compound & space group & system & functional & remark & result \\
\hline
BaAl$_{2}$Sb$_{2}$O$_{7}$ & R32, #155 & hydrogen at an interstitial site & r2SCAN with HSE06 band edges & further charges may be stable & transition level (+/−) above E$_{v}$ 3.13 eV; transition level (+/−) below E$_{c}$ 1.31 eV \\
Zr4Pd2O & Fd-3m & (110) surface, ending in Zr2Pd0.5 (out of Zr2Pd) over ZrO and, on the other side, ending in 0.5 Pd (out of Zr2Pd) over Zr3Pd2O & r²SCAN & - & average surface formation energy 1.88 J m⁻²; half the trace of the mean surface stress tensor (tensile positive) 2.5 N/m \\
zinc blende InP & - & Ga$_{i}$ migration, +3 charge state & r²SCAN & - & 3D migration barrier 1.39 eV \\
WAlB MAB phase(110) & - & Al termination above W & r²SCAN & - & WF 4.44 eV \\